Simulation summary

Compound; System; Method; Remark; Smallest bond length d(O–Zn) [Å]; Longest O-Zn bond distance [Å]; O–Hf bond length to the adsorbate [Å]
bare a-InGaZnO4; "surface O atom (bonded to 3 Zn, and to Hf of the adsorbate; 1.6 Å below the adsorbate-free surface's top heavy atom) beside the adsorbed product of the step Hf(NMe2)3* → Hf(NMe2)2* + NMe2* (earlier: Hf(NMe2)4 dissociates at its bond to NMe2), coverage 0.86 per nm²"; r2SCAN+rVV10; "one small patch, and a learned potential made the glass; the product may have lower forms"; 1.91; 2.00; 2.23